First-principles data

crystal	symmetry	system	theory	E<sub>surf</sub> [J/m2]
GaPt<sub>2</sub>SrGe(100) surface	No. 129	6.5 Å film	DFT (r2SCAN)	0.91